{"formula": "RhCuAl2(110) surface", "sg": "No. 225", "xc": "the study of adsorption in BEEF-vdW (on RPBE's structures)", "spread of the adsorption energy of CO over BEEF-vdW's ensemble [eV]": 0.12}
{"formula": "Ba3Ta2O8", "sg": "R-3m", "case": "(01-15) surface", "xc": "r2SCAN", "surface energy [J/m2]": 0.61}